Computed values

compound  symmetry  system  method  remark  substitution energy [eV]
AgHgSBr  Pmma  As substituting for S, 1 in 8  DFT-r2SCAN  -  1.32
KCuO  I4/mmm  Rb substituting for K, 1 in 12  DFT-PBEsol  -  0.11
TiSi4C5  Imm2  Ge substituting for C (next to 4 Si), 1 in 25  MS0  doubtful: it includes the strain energy of another functional's geometry  3.13
K2N2O5  P1  Se substituting for O (site 2 of 5), 1 in 20  r²SCAN+D4  -  2.35
Ni2Zn3Ge  Fd-3m, no. 227  Pt_Ni, 1 out of 8  DFT-r2SCAN  -  -0.26
Hf2Nb2In  I4/mmm, no. 139  Al_In, 1 out of 5  DFT-r2SCAN  -  -0.07
CdHgTe2  P3m1  Au substituting for Hg (site 2 of 2), 1 in 8  DFT-r2SCAN  -  0.71
beta-Ti3Au  -  Mn_Ti, 1 out of 24  DFT-HSE06  doubtful: the cells may be in different spin or electronic states, so their differences needn't come from the stated change  -0.77
TiMoS2Se2  P3m1, no. 156  Br_S (next to 3 Ti), 1 out of 8  r²SCAN+D3(BJ)  -  -0.12
Ba2AgIn2  C2/m, no. 12  Cd_In (3-fold site), 1 out of 12  DFT-HSE06  -  0.37
Y4AgIn  P4/mmm, no. 123  Pd_Ag, 1 out of 4  DFT-HSE06  -  -1.30
Cu2ZnSnS3Se  P1, no. 1  O_S (site 2 of 3), 1 out of 12  DFT-HSE06  doubtful: it includes the strain energy of another functional's geometry  -0.36
akimotoite (MgSiO3)  R-3, no. 148  Mn_Si, 1 out of 8  DFT-r2SCAN  -  2.54
Hf8C4N3  C2/m  Nb substituting for Hf (next to 4 C and 1 N), 1 in 16  DFT-r2SCAN  -  0.71
theta-TaN  P-6m2  Ba substituting for Ta, 1 in 18  DFT-HSE06  -  9.21
SnGeSi10  Pmm2, no. 25  Co_Si (site 7 of 10), 1 out of 20  DFT-PBEsol  -  1.37